LAK + Boltzmann transport with a constant mean free path predicts that monoclinic As2 W1 (C2/m, #12) (r2SCAN-relaxed structure, b < c < a) (remark: not checked against measurements) has a transverse orbital magnetoresistance ratio averaged over three axes for field times mean free path of 100 T nm of 1.3 %, a transverse orbital magnetoresistance ratio averaged over three axes for field times mean free path of 1000 T nm of 46 %, a longitudinal orbital magnetoresistance Δρ/ρ at Bℓ = 100 T nm, averaged over three axes of 0.70 % and a longitudinal orbital magnetoresistance Δρ/ρ at Bℓ = 1000 T nm, averaged over three axes of 21 %.

LAK + Boltzmann transport with a constant mean free path predicts that orthorhombic Cu1 Hf1 Si1 (Pnma, #62) (r2SCAN-optimized geometry with lattice parameters b < a < c) (remark: not checked against measurements) has a transverse orbital magnetoresistance ratio averaged over three axes for field times mean free path of 100 T nm of 1.4 %, a transverse orbital magnetoresistance ratio averaged over three axes for field times mean free path of 1000 T nm of 45 %, a longitudinal orbital magnetoresistance Δρ/ρ at Bℓ = 100 T nm, averaged over three axes of 0.94 % and a longitudinal orbital magnetoresistance Δρ/ρ at Bℓ = 1000 T nm, averaged over three axes of 26 %.